Task: estimate the r2SCAN meta-GGA result for MgAu2F8 (P-1, triclinic).
Answer: ρ 5.62 g/cm³, energy above the convex hull of competing phases 20 meV atom⁻¹ and E_coh 3.31 eV per atom